First-principles data

Sr$_{2}$Cr$_{3}$As$_{2}$O$_{2}$ (I4/mmm, no. 139); r²SCAN; shear modulus: 55 GPa; modulus of elasticity in tension: 134 GPa
LaNi2Al5 (Immm); r²SCAN; shear modulus: 67 GPa; modulus of elasticity in tension: 165 GPa
ZrAuGa (P-6m2, no. 187); r²SCAN; shear modulus: 70 GPa; modulus of elasticity in tension: 180 GPa
Y$_{2}$Fe$_{2}$C$_{3}$ (C2/m, no. 12); r²SCAN; shear modulus: 66 GPa; modulus of elasticity in tension: 170 GPa